formula	symmetry	case	method	remark	electronic DOS in a window of about ±0.2 eV centered on the Fermi energy [states/eV per atom]
Al1 Nb2 Ru3	P4/mmm, no. 123	(110) surface, t$_{film}$ = 8.8 Å	HSE06	doubtful	0.363